DFT results

Compound & Functional & Remark & d$_{min}$(adatom–Cu) at the saddle point of the lowest-energy hopping path [Å] & Elevation above the unadsorbed surface's outermost atom at the activated state of the easiest hop [Å] & Bader charge at the transition state of the lowest-barrier hop [e] & Magnitude of the adatom's Hirshfeld spin moment at the transition state of the lowest-barrier hop [μ_B] \\
\hline
isolated Cu adatom on Cu(111) with in-surface Ta at a concentration of 1/4 ML & r2SCAN+rVV10 & the added element's arrangement is assumed & 2.31 & 1.88 & -0.14 & 0.00 \\